Simulation summary

- dehydrated amorphous SiO₂ with strained, exposed Si sites and 1.4 free OH/nm², surface Si atom (bonded to 4 O, and to O of the adsorbate; 1.5 Å below the adsorbate-free surface's top heavy atom) beside intact adsorbed acetic acid, surface coverage 0.69 nm⁻²: r²SCAN+rVV10 (remark: one small patch, and a learned potential made the glass; the surface is metastable, as it has a lower form; at best metastable, as a reacted form is lower) minimum bond distance r_min(Si–O) 1.68 Å, Si-O bond length (max) 1.88 Å, Si–O bond length to the adsorbate 1.79 Å